## Hf3ZrO8 (space group Pmm2), Y substituting for Hf (site 2 of 2), 1 in 6
DFT (LDA) results
remark: doubtful
total spin moment ms of the cell: 0.017 Bohr magnetons
largest local magnetic moment (spin contribution): 0.002 Bohr magnetons

## tetragonal double perovskite Sr2GaSbO6, point defect V_Sb^0, supercell of 40 atoms
DFT-r2SCAN results
total spin moment ms of the cell: 5 Bohr magnetons
largest local magnetic moment (spin contribution): 0.672 Bohr magnetons